AgFe2AlTe4(101) slab [I-42m]
functional: r2SCAN+rVV10
E_surf: 0.50 J m-2

chalcopyrite zinc tin arsenide(101) slab
functional: r2SCAN+rVV10
E_surf: 0.80 J m-2